First-principles data

VSi2 (P6222), H hopping between interstitial positions, highest-lying saddle-point configuration for hydrogen migration in the [001] direction, with 1 V and 3 Si beside the migrating atom / r²SCAN / shortest hydrogen-vanadium distance: 1.65 Å / shortest hydrogen-silicon distance: 1.71 Å / separation of the hydrogen atom from the closest ideal H-neighboring silicon lattice site: 1.55 Å / H hop length: 1.04 Å